Computed values

Crystal & Symmetry & Functional & Shear modulus μ [GPa] & Elastic modulus [GPa] \\
\hline
P$_4$PtSr$_3$ & Immm & DFT (PBEsol) & 29 & 76 \\
CrSiZr & Pnma & r2SCAN meta-GGA & 90 & 217 \\